First-principles data

At the rev-vdW-DF2 level, OC(O)CC(O)O on Pt(111) (remark: this method missed its lab check) shows an energy of formation from H$_2$O(g), CH$_4$(g) and H$_2$(g) of 6.63 eV.

According to r²SCAN, O interstitial near the SiO$_2$–Si(110) interface (3.2 Å into the amorphous SiO2 from interface 1, bonded to 2 Si at charge 0, bonded to 1 H + 1 Si at charge -2, Fermi level at the VBM of Si, against O2 molecules) (remark: one site in one model; not checked against measurements) has a formation energy (q = 0) of -2.42 eV.

At the r2SCAN+rVV10//rev-vdW-DF2 level, SiF$_2$CH$_3$ adsorbed on the Co/Si termination of CoSi$_2$(110) (remark: the same calculation in rev-vdW-DF2 missed its lab check) shows a reaction energy of formation from gaseous CH$_4$, SiH$_4$, HF and H$_2$ of -3.42 eV.

According to r2SCAN+rVV10//rev-vdW-DF2, Hf(HBr)(NH$_2$)Br$_3$ adsorbed on the Hf/N termination of HfN(100) (remark: the same calculation in rev-vdW-DF2 missed its lab check) has a formation energy ΔE$_f$ with respect to solid hafnium and gaseous HBr, NH$_3$ and H$_2$ of -10.62 eV.

According to RPBE//rev-vdW-DF2, CH$_2$ on Al-terminated D0₂₃-ZrAl$_3$(110) (remark: the same calculation in rev-vdW-DF2 missed its lab check) has a formation energy relative to CH$_4$(g) and H$_2$(g) of 0.67 eV.

According to optB88-vdW//rev-vdW-DF2, SiHI$_2$ on Si-precovered (11.8 nm⁻²), Si-terminated TaSi$_2$(10$\bar{1}$2) (in-plane cell area 1.53 nm²) (remark: the same calculation in rev-vdW-DF2 missed its lab check on clean surfaces) has an energy of formation from HI(g), SiH$_4$(g) and H$_2$(g) of -2.69 eV.

At the r2SCAN+rVV10//rev-vdW-DF2 level, SiHBr/Mo$_5$Si$_3$(110) (Si-terminated) (remark: the same calculation in rev-vdW-DF2 missed its lab check) shows an energy of formation from SiH$_4$(g), HBr(g) and H$_2$(g) of -1.87 eV.

At the HSE level, a vacant O site near the interface of orthorhombic-phase Hf$_{0.5}$Zr$_{0.5}$O$_2$(100) on amorphous Al$_2$O$_3$ (3.3 Å into the orthorhombic Hf0.5Zr0.5O2 from interface 1, at a site bonded to 1 Hf + 2 Zr, Fermi level at the VBM of orthorhombic Hf0.5Zr0.5O2, against O2 molecules) (remark: one site in one model; not checked against measurements) shows a formation energy (q = +2) of -1.75 eV, a formation energy (q = +1) of 2.08 eV, a formation energy (q = 0) of 6.36 eV, a formation energy (q = -1) of 11.58 eV and a formation energy (q = -2) of 16.72 eV.

According to r2SCAN+rVV10//rev-vdW-DF2, OH* on I-precovered Mo(110), 5.3 I nm⁻² (in-plane cell area 1.12 nm²) (remark: the same calculation in rev-vdW-DF2 missed its lab check on clean surfaces; the layer rearranges into a higher form than its reference, and a lower one may exist) has a formation energy relative to H$_2$O(g) and H$_2$(g) of -1.11 eV and a ΔE$_{ads}$ relative to the clean surface (positive = weaker adsorption) of 0.45 eV.

At the rev-vdW-DF2 level, atomic H adsorbed on Si-terminated PtSi(011) (axes b < a < c) precovered with 5.7 F per nm² (in-plane cell area 1.58 nm²) (remark: this method missed its lab check on clean surfaces; the surface itself rearranges; the layer rearranges into a lower form than its reference; an adsorbed state may be short-lived) shows an E$_{form}$ (ref. H$_2$(g)) of 0.06 eV and a ΔE$_{ads}$ relative to the clean surface (positive = weaker adsorption) of 0.70 eV.

According to HISS, C interstitial near the 4H-SiC(11$\bar{2}$0)/nitrided SiO$_2$ interface (0.9 Å into the 4H-SiC from interface 2, bonded to 1 C + 2 Si at charge +2, bonded to 4 Si at charge -2, Fermi level at the VBM of 4H-SiC, against graphite) (remark: one site in one model; its depth differs with its charge; not checked against measurements) has a formation energy (q = +2) of 3.64 eV.

According to r²SCAN, interstitial O in amorphous In-Ga oxide (In:Ga = 1:5) (at a site where it rests at charge 0 as a peroxide ion, with O bonded to Ga at 1.97 Å, Ga at 2.01 Å, and O bonded to Ga at 1.92 Å, Ga at 2.02 Å, Fermi level at the conduction band minimum, against ½O2) (remark: a learned potential made the glass; not checked against measurements, and a related check on crystals missed; one site in one model; includes a lasting rearrangement of the glass) has a defect formation energy, q = -2 of -1.68 eV.